Compound & Symmetry & Functional & Compression modulus [GPa] \\
\hline
orthorhombic ZnInAsSe & #31 & r²SCAN & 59 \\